First-principles data

Crystal	Symmetry	Case	Method	Result	lab value
YThPSe3	P21/m	-	r2SCAN+rVV10	theoretical density 7.04 g cm⁻³; formation energy with respect to competing phases 54 meV/atom; cohesive energy per atom 5.53 eV/atom; total density of states (TDOS) at E_F 0.07 per eV per atom	-
(C4H6O2)(Cl2)	P-1, No. 2	-	r2SCAN+D4	theoretical density 1.64 g cm⁻³	-
Na2PuF6	P321, No. 150	-	r2SCAN meta-GGA	theoretical density 6.02 g cm⁻³; formation energy with respect to competing phases 21 meV/atom; cohesive energy per atom 4.72 eV/atom	-
CaMoN2	P63/mmc	-	r2SCAN meta-GGA	theoretical density 6.07 g cm⁻³; formation energy with respect to competing phases -103 meV/atom; cohesive energy per atom 5.41 eV/atom	-
InN	P63/mmc, No. 194	-	r2SCAN meta-GGA	theoretical density 8.25 g cm⁻³; formation energy with respect to competing phases 355 meV/atom; cohesive energy per atom 3.34 eV/atom; total density of states (TDOS) at E_F 0.01 per eV per atom	InN (wurtzite, P63mc): density 6810 kg/m³ (300 K), cohesive energy 175 kcal/mol
Te2SO7	Pmn21, No. 31	-	r2SCAN meta-GGA	theoretical density 4.63 g cm⁻³; formation energy with respect to competing phases 32 meV/atom; cohesive energy per atom 3.92 eV/atom	density 4.61 g/cm³ (calculated from X-ray cell)
CuGa3P2Se2	P-4m2	-	r2SCAN meta-GGA	theoretical density 4.87 g cm⁻³; formation energy with respect to competing phases 8 meV/atom; cohesive energy per atom 3.57 eV/atom	-
Pd3Hg4Pb3	Im-3m, No. 229	-	r2SCAN+rVV10	theoretical density 12.91 g cm⁻³; formation energy with respect to competing phases 64 meV/atom; cohesive energy per atom 2.68 eV/atom; total density of states (TDOS) at E_F 0.38 per eV per atom	-
LiBr	R-3m, No. 166	-	r2SCAN+D4	theoretical density 2.84 g cm⁻³	LiBr (NaCl type, Fm-3m): density 3.463 g/cm³
Li2Ca2BN3	P63/mmc	-	r2SCAN meta-GGA	theoretical density 2.14 g cm⁻³; formation energy with respect to competing phases 84 meV/atom; cohesive energy per atom 4.46 eV/atom	-
BaCaCo4O7	P1, No. 1	-	r2SCAN+U	theoretical density 4.94 g cm⁻³; formation energy with respect to competing phases 26 meV/atom	-
Ti6GeSb	Pm-3, No. 200	-	r2SCAN meta-GGA	theoretical density 5.86 g cm⁻³; formation energy with respect to competing phases 45 meV/atom; cohesive energy per atom 4.74 eV/atom; total density of states (TDOS) at E_F 1.14 per eV per atom	-
NaZnN	P4/nmm, No. 129	-	r2SCAN meta-GGA	theoretical density 4.51 g cm⁻³; formation energy with respect to competing phases 70 meV/atom; cohesive energy per atom 2.49 eV/atom	-
MnFe2As	Fm-3m, No. 225	-	DFT (PBE)	theoretical density 8.67 g cm⁻³; formation energy with respect to competing phases 106 meV/atom; cohesive energy per atom 4.20 eV/atom; total density of states (TDOS) at E_F 0.87 per eV per atom	-
HfTa2N2	R-3m, No. 166	-	r2SCAN meta-GGA	theoretical density 14.92 g cm⁻³; cohesive energy per atom 7.66 eV/atom; total density of states (TDOS) at E_F 0.37 per eV per atom	-
CuMnTe2	I-42d, No. 122	-	r2SCAN+rVV10	theoretical density 5.69 g cm⁻³; cohesive energy per atom 3.41 eV/atom; total density of states (TDOS) at E_F 0.397 per eV per atom	-
LiNbO3-type LiOsO3	-	-	DFT (PBE)	theoretical density 8.13 g cm⁻³; formation energy with respect to competing phases -49 meV/atom; cohesive energy per atom 5.23 eV/atom; total density of states (TDOS) at E_F 0.09 per eV per atom	-
PbSe	R3c	-	r2SCAN+rVV10	theoretical density 7.54 g cm⁻³; cohesive energy per atom 3.45 eV/atom	PbSe (Fm-3m): cohesive energy 2.71 eV per atom (heats of formation); PbSe (NaCl type, Fm-3m): density 8.274 g/cm³ (300 K)
GaTa4Te4S4	F-43m, No. 216	-	DFT (PBE)	theoretical density 7.24 g cm⁻³; formation energy with respect to competing phases 13 meV/atom; cohesive energy per atom 5.09 eV/atom; total density of states (TDOS) at E_F 0.96 per eV per atom	-
EuZn2Si2	I4/mmm, No. 139	-	r2SCAN meta-GGA	theoretical density 6.19 g cm⁻³; formation energy with respect to competing phases -6 meV/atom; cohesive energy per atom 3.31 eV/atom; total density of states (TDOS) at E_F 0.21 per eV per atom	-
ScNbO4	C2/m, No. 12	-	r2SCAN meta-GGA	theoretical density 4.08 g cm⁻³; formation energy with respect to competing phases 21 meV/atom; cohesive energy per atom 6.98 eV/atom	-
Ta3FeC3	P4/nmm	-	r2SCAN meta-GGA	theoretical density 13.31 g cm⁻³; formation energy with respect to competing phases 11 meV/atom; cohesive energy per atom 7.92 eV/atom; total density of states (TDOS) at E_F 0.27 per eV per atom	-
Li2Mn5Ga5	P4/mmm, No. 123	-	r2SCAN meta-GGA	theoretical density 6.11 g cm⁻³; cohesive energy per atom 3.01 eV/atom; total density of states (TDOS) at E_F 0.33 per eV per atom	-
CsTi2OTe2	P4/mmm, No. 123	-	r2SCAN meta-GGA	theoretical density 5.37 g cm⁻³; formation energy with respect to competing phases -16 meV/atom; cohesive energy per atom 4.60 eV/atom; total density of states (TDOS) at E_F 0.31 per eV per atom	-
RbAuTe2	P4/mbm, No. 127	-	r2SCAN+rVV10	theoretical density 6.42 g cm⁻³; formation energy with respect to competing phases -23 meV/atom; cohesive energy per atom 3.01 eV/atom	-
ZrPd2Zn	I4/mmm, No. 139	no spin	r2SCAN meta-GGA	theoretical density 9.55 g cm⁻³; cohesive energy per atom 4.52 eV/atom; total density of states (TDOS) at E_F 0.358 per eV per atom	-
BaAl2Te4	P4/nbm, No. 125	-	DFT (PBE)	theoretical density 4.58 g cm⁻³; formation energy with respect to competing phases -64 meV/atom; cohesive energy per atom 3.54 eV/atom	-
Fe9NbO16	P21	-	r2SCAN+U	theoretical density 4.73 g cm⁻³; formation energy with respect to competing phases 78 meV/atom	-
RbMn2RuO6	C2/m	-	r2SCAN meta-GGA	theoretical density 5.21 g cm⁻³; formation energy with respect to competing phases 10 meV/atom; cohesive energy per atom 4.85 eV/atom	-
Mn3Ge2Sb	P-6m2, No. 187	-	r2SCAN meta-GGA	theoretical density 7.02 g cm⁻³; formation energy with respect to competing phases 149 meV/atom; cohesive energy per atom 3.36 eV/atom; total density of states (TDOS) at E_F 0.43 per eV per atom	-
AgCd2F6	C2/m, No. 12	-	r2SCAN meta-GGA	theoretical density 6.22 g cm⁻³; formation energy with respect to competing phases 17 meV/atom; cohesive energy per atom 3.23 eV/atom	-
RhSn4	I4/mmm	-	DFT (PBE)	theoretical density 7.60 g cm⁻³; formation energy with respect to competing phases 66 meV/atom; cohesive energy per atom 3.87 eV/atom; total density of states (TDOS) at E_F 0.42 per eV per atom	-